DFT results

a-InGaO (In:Ga = 1:5), O atom (bonded to 3 Ga at 1.82 to 1.99 Å), no defects, quench #6 / r2SCAN meta-GGA (remark: such values missed their lab check; a learned potential made the glass) / NQCC C_Q for ¹⁷O: 5.38 MHz / electric-field-gradient (EFG) asymmetry η: 0.67